DFT results

Q: What does BLYP give for a sheet of HfZrV2S8 (remark: doubtful: it includes the strain energy of another functional's geometry)?
A: The mixing enthalpy ΔH_mix with respect to HfVS₄ and ZrVS₄ in the same 2D structure is 0.203 meV atom⁻¹.